First-principles data

Q: What does HSE06 hybrid DFT give for a defect pair of a N interstitial and Al-site Y (N_i–Y_Al) in wurtzite AlN (charge +1, spin 1, about C1 symmetry, nucleus: N with 1 N at 1.25 Å, 2 Al at 1.81 to 2.30 Å and 1 Y at 2.31 Å, part of the defect and with the most spin)?
A: The ¹⁴N isotropic hyperfine coupling constant is 15.4 MHz, the dipolar hyperfine coupling T of ¹⁴N (A∥ = A_iso + 2T) is -13.1 MHz, the ¹⁴N nuclear quadrupole coupling constant is -0.65 MHz, the electric field gradient asymmetry parameter is 0.26, the atomic spin population (Voronoi partitioning) is 0.940 electrons and the integrated s spin density inside the atomic PAW sphere is 0.022 electrons.

Task: estimate the HSE06 hybrid DFT result for a defect pair of a N interstitial and Ga-site Fe (N_i–Fe_Ga) in hexagonal GaN (charge +1, spin 5/2, about C1 symmetry, nucleus: N with 1 N at 1.25 Å, 1 Fe at 1.90 Å and 1 Ga at 1.91 Å, part of the defect, 1.9 Å from the atom with the most spin) (remark: a state with opposed spins is lower; not HSE06's ground state).
Answer: ¹⁴N isotropic hyperfine coupling constant 7.01 MHz, dipolar hyperfine coupling T of ¹⁴N (A∥ = A_iso + 2T) 7.02 MHz, atomic spin population (Voronoi partitioning) 0.424 electrons, integrated s spin density inside the atomic PAW sphere 0.016 electrons and local p-channel spin population (PAW-sphere projection) 0.283 electrons

Task: estimate the DD-PBE0 on HSE06 geometries result for B-site Mg (Mg_B) in cubic BN (charge +1, spin 1, about C3v symmetry, nucleus: N with 3 B at 1.51 to 1.53 Å and 1 Mg at 1.85 Å, with the most spin, mean of 3 alike) (remark: probably depends on the cell's size).
Answer: ¹⁴N isotropic hyperfine coupling constant 5.76 MHz, dipolar hyperfine coupling T of ¹⁴N (A∥ = A_iso + 2T) 8.17 MHz, ¹⁴N nuclear quadrupole coupling constant -0.58 MHz and atomic spin population (Voronoi partitioning) 0.290 electrons

Q: What does r2SCAN on HSE06 geometries give for a defect pair of Si-site Mg and Si-site B (Mg_Si–B_Si) in β-Si3N4 (charge 0, spin 1/2, about C1 symmetry, nucleus: N with 2 Si at 1.63 to 1.66 Å and 1 Mg at 1.95 Å, 2.63 Å from the atom with the most spin) (remark: in a test radical the isotropic part was over 25% off the all-electron value)?
A: The ¹⁴N isotropic hyperfine coupling constant is 6.34 MHz and the dipolar hyperfine coupling T of ¹⁴N (A∥ = A_iso + 2T) is 3.05 MHz.